| Formula | Symmetry | Case | Theory | Energy relative to the unstrained cell [meV/atom] | Mean in-plane stress, positive in tension [GPa] |
|---|---|---|---|---|---|
| CdZn3S4 | P3m1 | +1.5% biaxial strain in the (10-10) plane, other dimensions held | PBE | 4.429 | 2.125 |
| carborundum | P3m1 | -0.75% biaxial strain in the (0001) plane | GFN1-xTB (tight binding) | 1.977 | -3.785 |